formation of cyclo[C(C)CCHCHCH]* and H* from cyclo[C(C)CHCHCHCH]* on the Rh(111) facet was studied in harmonic transition-state theory on rev-vdW-DF2 (remark: this method missed its lab check on barriers), where its log10 of the forward rate coefficient in s⁻¹ at 200 °C equals 3.0, its log10 of the forward rate coefficient in s⁻¹ at 300 °C equals 4.9, its log10 of the forward rate coefficient in s⁻¹ at 400 °C equals 6.2 and its log10 of the reverse rate constant in s⁻¹ at 300 °C, per site at unit coverages equals 8.6. A Zn atom (bonded to 4 O and 1 H; to 5 O without the defect; 1.84 Å from the defect) at an O vacancy holding one H (charge -1; as H on metal; the missing O was bonded to 1 In, 1 Ga and 1 Zn; nearest metals Ga at 1.8 Å, Zn at 1.9 Å, In at 2.6 Å, Ga at 2.8 Å and Ga at 3.4 Å) in low-density non-crystalline InGaZnO₄ (mass density 5.53 g/cm³) was studied in HSE06 on r2SCAN geometries (remark: such values missed their lab check; a learned potential made the glass; metals trap two of the electrons, and in HSE06 such forms are almost never as stable as charge +1), where its ⁶⁷Zn quadrupole coupling C_Q (eQV_zz/h) equals 23.3 MHz. Within hybrid DFT (HSE06), H_i defect in amorphous In-Ga-Zn oxide, cation ratio In:Ga:Zn = 10:1:1 (site-averaged, Fermi level at the conduction band minimum (n-type limit), ½H₂ reference) (remark: a learned potential made the glass; not checked against measurements; some of its traps are shallow in r2SCAN, and may ionise in a larger cell) is found to have a formation energy in charge state -1 of 0.96 eV. Within transition-state theory on optB88-vdW//r2SCAN+rVV10, the reaction OH* + EtSH → SEt* + H2O (EtSH = ethanethiol) on amorphous SiO₂ with 4.1 OH/nm² (1.45 nm² surface unit cell, gas-phase pressure of 10 Pa) (remark: r2SCAN+rVV10 missed its lab check on sticking probabilities; one patch of a glass that a learned potential made; the slab has a lower form) is found to have an E_a(from adsorbed state, 250 °C) in the Arrhenius rate law of 1.80 eV, a lg(k/s⁻¹) for the reaction starting from the adsorbed state, 250 °C of -5.9, a base-10 logarithm of the reverse rate coefficient in s⁻¹ at 250 °C of 6.8 and a decadic logarithm of the reaction probability per incident molecule at 250 °C of -13.8. Within transition-state theory on rev-vdW-DF2//r2SCAN+rVV10 (no better than guessing on published processes), the initial uptake of bis(cyclopentadienyl)ruthenium with no inhibitor on clean Ru(0001) vs. amorphous TiO₂ with 4.1 OH/nm² (precursor pressure of 10 Pa) (remark: this method missed its lab check on sticking probabilities; first steps on ideal surfaces, not a film's selectivity; one patch of a glass that a learned potential made; this approach missed its lab check on selectivity; uptake on Ru(0001) may be too high) is found to have an orders of magnitude by which uptake on Ru(0001) is faster than on TiO₂ at 150 °C of 13.2, an orders of magnitude by which uptake on Ru(0001) is faster than on TiO₂ at 250 °C of 11.6 and an orders of magnitude by which uptake on Ru(0001) is faster than on TiO₂ at 350 °C of 10.5. Within DFT (r2SCAN), an NbOI2-type monolayer of NbOI2 (relaxed from a polar start) (remark: the same calculation in r2SCAN+rVV10 missed its lab check) is found to have a polar displacement of the metals along the metal-oxygen chain axis of 0.133 Å. Within ωB97M-V//ωB97X-D3(BJ), the gas-phase reaction Si(CH3)3(N(CH3)2) + Si(OH)(OSiH3)3 → Si(OH)(CH3)3 + Si(OSiH3)3(N(CH3)2) (second reactant: a molecular model of a lone silanol; surface modeled: silica) (remark: not checked against measurements) is found to have a ΔH of reaction at 298 K of -7.2 kJ mol⁻¹, a ΔG_r at 1 bar and 100 °C of -5.1 kJ mol⁻¹, a ΔG_r at 1 bar and 200 °C of -4.8 kJ mol⁻¹, a ΔG_r at 1 bar and 300 °C of -4.5 kJ mol⁻¹ and a ΔG_r at 1 bar and 400 °C of -4.3 kJ mol⁻¹. a free-standing (001) film of 6 cation layers cut from polar orthorhombic (Pca21) ZrO2 (polar axis c, 1×2 cell, with 1 × (O²⁻ added on the positive face and O²⁻ taken off on the negative face) per 53 Å² cell) was studied in r2SCAN+rVV10 (remark: not checked against measurements), where its surface energy per unit area (mean of both faces) equals 2.12 J/m², its energy with respect to the bulk monoclinic (P21/c) phase equals 623.0 meV per cation, its total energy of the corresponding bulk phase relative to the bulk m-phase (P21/c) equals 34.8 meV per cation and its ΔE_vac (P+ surface minus P− surface) equals -0.61 eV. Within ωB97M-V/C-PCM//B3LYP-D4 with no outer waters, the aqueous equilibrium [WO2(H3SiO4)(OH)(H2O)2] + H4SiO4 ⇌ [WO2(H3SiO4)2(H2O)2] + H2O (ligand, in any protonation state: silicate) (remark: not checked against measurements, and ωB97M-V/SMD's mean absolute error on binding constants is 8.1 log units) is found to have a log10(K_eq) at T = 25 °C of 2.6. the Sigma 3 (551̄)/(117)[11̄0] asymmetrical tilt GB in TaC with the NaCl structure was studied in DFT (r2SCAN) (remark: not checked against measurements; a lower structure may exist), where its separation work equals 3.95 J/m². H_i defect in amorphous In-Ga-Zn oxide, cation ratio In:Ga:Zn = 1:3:2 (number of atoms: 168, sample index: 6, Fermi level: CBM, reference: ½H₂) was studied in HSE06 (relaxed in HSE06) (remark: a learned potential made the glass; not checked against measurements), where its formation energy E^f[X^q] of the lowest-energy site, q = +1 equals -0.46 eV, its formation energy of the charge -1 defect at its most stable site, with only hydrides counted in the -1 state equals 0.39 eV and its energy of formation at the most favourable site as a hydroxyl group with two neighbouring trapped electrons (charge -1) equals 0.07 eV. Rh₅B₄ (space group P6₃/mmc) (r2SCAN-relaxed structure) was studied in DFT (r2SCAN), where its (ρ₀λ)_a, constant mean free path equals 16.4 ×10⁻¹⁶ Ω m², its resistivity–mean free path product for transport along c, constant-λ approximation equals 14.5 ×10⁻¹⁶ Ω m² and its product of bulk resistivity and electron mean free path ρ_0λ (constant λ, conductivity averaged over directions) equals 15.7 ×10⁻¹⁶ Ω m². Within PBEsol (partly with r2SCAN force constants) + T-matrix and Boltzmann transport, O on Sb's site in AlSb (space group F-43m) (charge -1, O relaxed off the site, no free-carrier scattering) (remark: the same calculation in r2SCAN missed its lab check on dopants that give free carriers; the defect's scattering is probably a little low) is found to have a lattice thermal conductivity κ_L (300 K, 1e17 defects/cm³) of 40.5 W m-1 K-1, a κ_L at 300 K with 1 × 10¹⁸ defects/cm³ of 38.6 W m-1 K-1, a k_L (300 K, defect conc. 1e19 cm⁻³) of 28.0 W m-1 K-1 and a phonon thermal conductivity at 300 K and a defect density of 1 × 10²⁰ cm⁻³ of 11.6 W m-1 K-1. Cr substituting for Ir at the (111) coherent twin boundary in Ir (space group Fm3̄m) was studied in RPBE on r2SCAN geometries (remark: not checked against measurements; this method finds another magnetic state), where its segregation energy at the site closest to the fault plane (negative = bound) equals -0.062 eV and its minimum segregation energy among sites near the fault, negative if attractive equals -0.084 eV. CH₃(ads) on tetragonal MoSi₂(112), Si termination (lateral cell area: 1.24 nm²) was studied in rev-vdW-DF2 (remark: the surface itself rearranges), where its work function at a coverage of 10.5 per nm² equals 3.78 eV, its q_Bader per adsorbate (average, 10.5 nm⁻²) equals -0.67 e, its work function at a coverage of 12.9 per nm² equals 3.40 eV and its q_Bader per adsorbate (average, 12.9 nm⁻²) equals -0.67 e. the gas-phase ion-pair formation e⁻ + VO2Br → VO2⁺ + Br⁻ + e⁻ was studied in CCSD(T)//ωB97X-D3(BJ) (remark: not checked against measurements; some of this molecule's thresholds have a large triples correction), where its E_th (thermochemical, 0 K) equals 8.92 eV. the gas-phase dissociative electron attachment e⁻ + Zr(allyl)Cl3 → Zr(allyl)Cl2 + Cl⁻ was studied in r2SCAN-D4//ωB97X-D3(BJ) (remark: not checked against measurements), where its E_th (thermochemical, 0 K) equals 0.85 eV. an O vacancy near the interface of amorphous HfO2 on amorphous InGaZnO4 (0.5 Å into the amorphous InGaZnO4 from interface 2, total charge +1, reaction: H in the O vacancy → the vacancy + H on a nearby anion) was studied in DFT (r2SCAN) (remark: one path at one site in one model; the products have a lower arrangement; not checked against measurements), where its energy of the transition state relative to the final state equals 0.39 eV and its reaction energy equals 1.11 eV. tetragonal (P42/nmc) Hf₀.₅Zr₀.₅O₂ co-doped with Gd on 6.25% and Sc on 6.25% of the cation sites, with compensating vacancies on 3.12% of the O sites (0 GPa, Hf₁₄Zr₁₄Gd₂Sc₂O₆₂ quasirandom supercell, single configuration) was studied in DFT (PBEsol) (remark: not checked against measurements; the tetragonal cell is distorted, and is tetragonal only on average), where its one third of the trace of the optical dielectric tensor equals 5.27. Within optB88-vdW//r2SCAN+rVV10, the reaction [C6H6N]* + Mo(C6H6)2 → [C6H6N]Mo(C6H6)* + C6H6 at a full inhibitor layer of aniline (bound by aniline + OH* → C6H6N* + H2O; 4.5 per nm²) on amorphous Al₂O₃ with 7.2 OH/nm² (slab cell with a surface area of 1.11 nm²) (remark: not checked against measurements; a higher saddle may lie on the way; a structure isn't fully relaxed; from a constrained structure, not a true saddle; one patch of a glass that a learned potential made; the slab has a lower form) is found to have a transition-state energy referenced to the reactants at infinite separation of 4.71 eV. the reaction Mo(CH2CHCH2)(Cp)* → Mo(Cp)* + CH2CHCH2* on Mo(111) was studied in r2SCAN+rVV10//rev-vdW-DF2 (remark: this method puts whole depositions too far uphill), where its ΔE_rxn (species adsorbed separately) equals -0.56 eV. Within PBEsol (partly with r2SCAN force constants) + T-matrix and Boltzmann transport, Sn on Si's site in β-Si3N4 (space group P63/m) (neutral, 1e20 defects/cm³, averaged over directions) (remark: the same calculation in r2SCAN missed its lab check; may not be converged in the phonon mesh; this method makes the pure crystal's conductivity far too high) is found to have a lattice thermal conductivity κ_L at 200 K of 75.7 W m-1 K-1, a lattice thermal conductivity κ_L at 400 K of 47.6 W m-1 K-1 and a lattice thermal conductivity κ_L at 600 K of 35.3 W m-1 K-1. The recoil ejection of Al from the surface of bare Al(100) surface (kick 25° from the outward normal at a random open azimuth to the Al atom, which has 8 Al-Al bonds to the surface and is outermost, 1.27 nm² cell at 0 K) was studied in r2SCAN+rVV10 on r2SCAN geometries (remark: the same calculation in r2SCAN missed its lab check on differences between elements' cohesive energies), where its vertical dissociation energy for removing a neutral aluminum atom at fixed geometry equals 4.36 eV. An interstitial H atom complexed with an interstitial H atom in zincite (ZnO) (charge 0, C3v symmetry, local vibrational mode: the 3rd highest of 3, mainly a rattling of the whole H2 molecule) was studied in PBEsol at r2SCAN's lattice, where its harmonic frequency ω equals 692 cm-1.